Simulation summary

| Formula | Space group | Functional | Magnetization M [Bohr magnetons per atom] |
|---|---|---|---|
| Br3H4In2N | P-42m, #111 | r2SCAN | 0.00 |
| N3NbS3Ta2 | P-1, #2 | r2SCAN | 0.00 |
| GaInO3 | R3c, #161 | HSE06 | 0.00 |
| Co2NiP6 | P21/c, #14 | r2SCAN | 0.00 |
| Ba3Cl4H2 | P21/m, #11 | r2SCAN+rVV10 | 0.00 |
| ZrReBe | Pnma | r2SCAN | 0.00 |
| CuH2Pd2 | I4/mmm, #139 | r2SCAN | 0.00 |
| ClIXe | P21/c, #14 | r2SCAN+rVV10 | 0.00 |
| Br3NaSn | P63, #173 | r2SCAN+rVV10 | 0.00 |
| InSbSi2Te6 | R3, #146 | r2SCAN+rVV10 | 0.00 |
| NPTh | P21/m, #11 | HSE06 | 0.00 |
| Ba2CuO3 | Immm, #71 | r2SCAN | 0.00 |